Simulation summary

| crystal | symmetry | functional | rigidity modulus [GPa] | Young's modulus of elasticity [GPa] |
|---|---|---|---|---|
| K3La2V3O12 | Ia-3d | r2SCAN | 25 | 66 |
| Rh3SnBi2 | P6/mmm | r²SCAN+rVV10 | 44 | 119 |
| TlMg4In7S16 | P2/m | r2SCAN | 28 | 74 |
| Ca4BiI5 | C2/m | r²SCAN+rVV10 | 13 | 32 |
| RbSc13Ti6S32 | P2/m | r²SCAN+rVV10 | 16 | 40 |
| ZnIn2Se4 | Fd-3m | r2SCAN | 25 | 67 |
| HfZrC | F-43m | r2SCAN | 76 | 194 |
| Mg2Hg2OF6 | Fd-3m | r2SCAN | 39 | 105 |